Formula; Space group; System; Functional; Remark; Formation energy E_f [eV]
C1 N1 Ti6; P-31c, no. 163; V_C× center, 48-atom cell, chemical potentials of the pure elements; HSE06 hybrid DFT; doubtful: it includes the strain energy of another functional's geometry; 2.1
Al1 B2 In1 N4; Pmm2, no. 25; V_Al× center, 32-atom cell, chemical potentials of the pure elements; DFT (PBEsol); -; 5.1
B1 Rh6 Sc2; Fm-3m, no. 225; Rh_Sc× center, 36-atom cell, chemical potentials of the pure elements; HSE06 hybrid DFT; doubtful: it includes the strain energy of another functional's geometry; 4.5
Sb6 Y5 Zr1; C2/m, no. 12; Yᵢ× center, 36-atom cell, chemical potentials of the pure elements; PET-OMAD-S (machine-learned potential); -; 2.8
Cr1 Fe3 Ta4; P4/mmm, no. 123; Cᵢ× center, 32-atom cell, chemical potentials of the pure elements; SevenNet-0 (machine-learned potential); -; -0.4
Ge2 Pd1 Pt5 Si1; Cm, no. 8; V_Pt× center (site 1 of 3), 27-atom cell, chemical potentials of the pure elements; HSE06 hybrid DFT; doubtful: it includes the strain energy of another functional's geometry; 0.8
Au3 Bi5 Sb1; P31m, no. 157; Bᵢ× center, 27-atom cell, chemical potentials of the pure elements; HSE06 hybrid DFT; doubtful: it includes the strain energy of another functional's geometry; 2.1
Cl1 O3 Pb1 V1; Pnma, no. 62; Pbᵢ× center, 48-atom cell, chemical potentials of the pure elements; r²SCAN+rVV10; doubtful: it includes the strain energy of another functional's geometry; 1.7
Y8Si5As; I-4; neutral Y vacancy (site 1 of 2), 28-atom cell, from the pure elements; PET-MAD-S 1.6 (machine-learned potential); -; 3.3
Pd4Ag; R-3m; neutral Ag vacancy, 35-atom cell, Pd-rich; MS0; doubtful: it includes the strain energy of another functional's geometry; 1.3
Hf4Ti2Al3C3; C2/c; neutral Al-on-Ti antisite, 24-atom cell, from the pure elements; DFT (PBEsol); -; 2.1
Ba2IrO4; P4/mmm; neutral Ba vacancy, 28-atom cell, from the pure elements; DFT (PBEsol); not the ground state; 5.6
Ga1 In2 Se1 Te2; I4mm, no. 107; V_Ga× center, 30-atom cell, chemical potentials of the pure elements; PET-OMat-S (machine-learned potential); -; 0.3
Al1 P1 S2 Se2; P222, no. 16; V_Al× center (next to 4 S), 24-atom cell, chemical potentials of the pure elements; r²SCAN+D3(BJ)-ATM; doubtful: it includes the strain energy of another functional's geometry; 5.3
Au2 Ga2 Hf1 La1; Amm2, no. 38; V_Au× center, 24-atom cell, chemical potentials of the pure elements; rMS-RPBEl; doubtful: it includes the strain energy of another functional's geometry; 2.4
B3 Fe7; P6₃mc, no. 186; B_Fe× center (site 1 of 3), 40-atom host supercell, Fe-rich regime; r2SCAN meta-GGA; -; 3.0
Lu1 O2 Rb1; P6₃/mmc, no. 194; V_O× center, 32-atom cell, chemical potentials of the pure elements; HSE06 hybrid DFT; doubtful: it includes the strain energy of another functional's geometry; 6.8
HfTiS4; P21/m; neutral S interstitial, 36-atom cell, from the pure elements; r²SCAN+rVV10; doubtful: it includes the strain energy of another functional's geometry; 1.1
Al5 Fe1 Sc1; P4/mmm, no. 123; Sc_Al× center (12-fold site), 28-atom cell, chemical potentials of the pure elements; PET-OMat-S (machine-learned potential); doubtful: the cell isn't fully relaxed; 1.3
Mo2 Se7 Te1 V2; Cm, no. 8; Hᵢ× center, 24-atom cell, chemical potentials of the pure elements; r²SCAN+rVV10; doubtful: it includes the strain energy of another functional's geometry; 0.1
Al2 Pd3 Y1; P6₃/mmc, no. 194; Cᵢ× center, 36-atom cell, chemical potentials of the pure elements; optPBE-vdW; doubtful: it includes the strain energy of another functional's geometry; 1.6
Mg3La3AuIn2; P31m; neutral La vacancy, 27-atom cell, from the pure elements; DFT (PBEsol); -; 3.0
Ag3 S3 Te1; P2₁/m, no. 11; V_S× center (site 1 of 3), 28-atom cell, chemical potentials of the pure elements; DFT (PBEsol); -; 0.7
Cu1 In1 Se8 Ti4; I-4m2, no. 119; In_Ti× center, 28-atom cell, chemical potentials of the pure elements; WC; doubtful: it includes the strain energy of another functional's geometry; 1.9